First-principles data

scheelite-type SrMoO4 (I41/a) by r²SCAN+D3(BJ)-ATM => ΔE_f -2.8 eV atom⁻¹ [measured: formation enthalpy -370 kcal/mol (298 K)]